Simulation summary

Q: What does HSE give for kesterite ZnCu<sub>2</sub>GeTe<sub>4</sub> (uniaxially strained by +2% along [100])?
A: The calculated band gap E<sub>g</sub> is 0.51 eV.

Q: What does r²SCAN give for PbCdS<sub>2</sub> (P4/mmm, tetragonal)?
A: The calculated band gap E<sub>g</sub> is 0.00 eV.

Q: What does r²SCAN give for Ru<sub>3</sub>TiTa (Cmcm, orthorhombic)?
A: The calculated band gap E<sub>g</sub> is 0.00 eV.

Q: What does HISS give for Pb2ZnS3 (Immm)?
A: The calculated band gap E<sub>g</sub> is 0.81 eV.